Computed values

With PET-MAD-S 1.6+D3(BJ) (machine-learned potential), we obtain for Hf3ZrSe5Te3 in No. 6 ((001) in-plane biaxial strain of -4.5%) a cell volume per atom of 25 Å^3/atom.
With PET-OMat-S (machine-learned potential), we obtain for PdNi3Ge2Si2 in No. 6 (-1% [100] uniaxial strain) a cell volume per atom of 14 Å^3/atom.
Calculations on PtOS in No. 129 with r2SCAN+D3(BJ)-ATM+SOC yield a cell volume per atom of 13 Å^3/atom.
Calculations on CsRb2MnF6 in No. 2 with PBE+U yield a cell volume per atom of 21 Å^3/atom.